Calculated properties

* Cd3PbSe4 (Pm-3m, no. 221): HSEsol density of states within about 0.4 eV of the Fermi energy 0.107 states/eV per atom, polycrystalline shear modulus in the Voigt-Reuss-Hill approximation 30.97 GPa, Young's modulus (Voigt–Reuss–Hill average) 80.64 GPa, ω_max(Γ) of the simulation cell 148.7 cm^-1, VRH Poisson's ratio 0.302, isotropic aggregate VP 3.805 km s⁻¹